At the r²SCAN+rVV10 level, tetragonal BiSn4Te5 (bismuth tin telluride) (space group I4/m, No. 87) shows an unscreened free-electron (Drude) plasma energy of 4.05 eV, an energy of the lowest-lying plasmon of 5.51 eV, a negative of the ratio of the real to the imaginary part of the permittivity at 633 nm of 0.76, a solar energy absorption of an opaque layer of 29 %, a daylight transmittance of a 10 nm film of 14 % and a spectral width of the indefinite-permittivity range of 0.00 eV.